First-principles data

amorphous indium-zinc oxide (1:1 In:Zn), O atom (bonded to 3 In and 1 Zn; 3.59 Å from the defect) at interstitial H (charge +1; as a hydroxyl; nearest metals Zn at 2.5 Å, Zn at 2.6 Å, Zn at 2.6 Å, In at 2.6 Å and In at 2.8 Å) by HSE06 on r2SCAN geometries (remark: such values missed their lab check; a learned potential made the glass; the sign means little, as η is near 1) → electric quadrupole coupling constant C_Q of the O-17 nucleus 2.57 MHz
SiO2/4H-SiC (polar faces), Si atom (bonded to 3 C at 1.87 to 1.98 Å; 1.9 Å from the defect's centre; 3.1 Å into the 4H-SiC from the interface at the Si face (0001) of 4H-SiC) at a C vacancy (charge 0; 1.3 Å into the 4H-SiC from the interface at the Si face (0001) of 4H-SiC) in a stack by r2SCAN ΔSCF on HSE06 geometries (remark: atoms' shifts narrowly missed their lab check; one small model of the interface; atoms move off their sites; the frozen core made Si's shifts 12% too large in test molecules) → Si 2p BE shift (reference: mean peak position inside defect-free 4H-SiC) -0.55 eV
hydrolysis of the Ga–As bond in the GaAs cluster model Ga(OH)2(H2O)-AsH2 by H2O in aqueous solution, hydrolyzed in pure water, 3 more waters included explicitly by PBE0-D3(BJ)/SMD//B3LYP-D4 (remark: this method missed its lab check; the metal has fewer neighbors than in many solids, so may react far more easily than its film; the metal may hold too few waters; ωB97M-V's barriers on metals are below measured ones) → overall free-energy barrier ΔG‡ (25 °C, largest climb from the reactants or any earlier minimum) 65.4 kJ/mol, common logarithm of the transition-state theory (TST) rate per bond per second in pure water at 25 °C 1.3
4H-SiC (P63mc, #186), defect pair of Si-site vanadium and a H interstitial, 4H polytype, charge -1, spin 1/2, on the hexagonal site of Si, about Cs symmetry, nucleus: C with 3 Si at 1.84 to 1.87 Å and 1 V at 2.00 Å, 2.0 Å from the atom with the most spin, mean of 2 alike by r2SCAN on HSE06 geometries → local spin population from Voronoi analysis -0.010 electrons
gaseous RuH(OH)Cl4 by ωB97M-V//ωB97X-V (remark: a structure keeps a stray imaginary mode; spin-contaminated; a species has a lower, rearranged form) → ground-state spin multiplicity (2S+1) 3
amorphous In-Ga-Zn oxide (In:Ga:Zn = 1:1:4), Zn atom (bonded to 4 O at 1.93 to 2.09 Å) (the lower in coupling of 2 such), defect-free, quenched sample 6 by r2SCAN with semicore states (remark: such values missed their lab check; a learned potential made the glass) → ⁶⁷Zn C_Q -20.6 MHz
bare Co(0001), reaction H2O → OH* + H* (dissociative adsorption), 0.84 nm² cell by transition-state theory on r2SCAN+rVV10 (remark: this method missed its lab check on barriers) → log10 of the number of barrier crossings per second per free site from the gas at 1 Torr, 100 °C 1.8, log10 of the number of barrier crossings per second per free site from the gas at 1 Torr, 200 °C 2.0, log10 of the number of barrier crossings per second per free site from the gas at 1 Torr, 300 °C 2.2, log10 of the number of barrier crossings per second per free site from the gas at 1 Torr, 400 °C 2.3, log k (base 10, s⁻¹) referenced to the adsorbed state, T = 100 °C 4.9, log k (base 10, s⁻¹) referenced to the adsorbed state, T = 200 °C 6.5
β-Si3N4, defect pair of Si-site C and Si-site Ti, total magnetic moment 1 μB for q = +1 and 0 μB for q = 0, metastable configuration at q = +1 by DD-r2SCAN → transition level ε(+/0) measured from the VBM 0.65 eV, transition level ε(+/0) measured down from the CBM 6.30 eV